mBJ run on copper titanium telluride Cu2TiTe3 (No. 12) finished: theoretical offset of the smallest direct gap above E_g from the modified Becke–Johnson (mBJ) potential = 0.12 eV